Simulation summary

In experiments on NiMn (L1_0, P4/mmm) at ambient pressure, the band gap is 0 eV (a metal, no gap).
Task: estimate the rev-vdW-DF2 result for NiMn in Amm2 (at 5 GPa).
Answer: calculated band gap 0.00 eV

Q: What does DFT-PBEsol give for NiPtCo6 in P-6m2 (+0.8% uniaxial deformation along [0001])?
A: The density of states within about 0.2 eV of the Fermi level is 0.700 states/eV per atom, the spin polarisation near the Fermi level is -53.89 %, the largest spin moment on one atom is 1.689 μB, the energy relative to the unstrained cell is 0.802 meV/atom and the uniaxial stress, positive in tension is 3.021 GPa.

Q: What does GFN1-xTB (tight binding) give for SnGe5Si2 in P3m1 (-0.5% uniaxial deformation along [0001])?
A: The volume is 24.5 Å³/atom.

Q: What does DFT-PBEsol give for Cu7Ag2Au3 in P-4m2 (remark: doubtful)?
A: The density of states within about 0.4 eV of the Fermi level is 0.249 states/eV per atom.

Task: estimate the DFT (LDA) result for Os in P63/mmc (remark: without LO-TO splitting).
Answer: highest zone-center phonon 225 cm-1

Q: What does revPBE give for SnSi4 in R-3m ((10-10)-plane biaxial strain: +2.4%, cell clamped out of plane) (remark: doubtful: the gap is so narrow that the bands may be crossed or inverted)?
A: The calculated smallest direct gap is 0.146 eV.

Task: estimate the DFT-PBEsol result for Ti2CN in R-3m (biaxial ε∥ = +2%, (0001) plane).
Answer: density of states within about 0.2 eV of the Fermi level 0.325 states/eV per atom, mean Fermi velocity 5.959 10⁵ m/s, energy relative to the unstrained cell 13.90 meV/atom and mean in-plane stress, positive in tension 11.52 GPa

Task: estimate the DFT-PBE result for SnSi3CGe3 in Cm ((001)-plane biaxial strain: -2.25%, cell clamped out of plane).
Answer: mean in-plane stress, positive in tension -4.800 GPa

Q: What does EAM (force field) give for NiAgFe6 in P-6m2?
A: The lowest optical phonon at the zone centre (negative if imaginary) is 81.89 cm⁻¹.

Task: estimate the DFT-r2SCAN result for spherocobaltite (cobalt carbonate) (-1.5% uniaxial deformation along [0001]).
Answer: largest spin moment on one atom 2.583 μB, energy relative to the unstrained cell 0.823 meV/atom and uniaxial stress, positive in tension -1.919 GPa

Task: estimate the SevenNet-0 (machine-learned potential) result for Al2GaInO6 in Cm (biaxial ε∥ = -2%, (010) plane) (remark: without LO-TO splitting).
Answer: highest zone-center phonon 792 cm-1

Q: What does EAM (force field) give for hcp cobalt (biaxial ε∥ = +3.6%, (0001) plane) (remark: without LO-TO splitting)?
A: The highest zone-center phonon is 365 cm-1.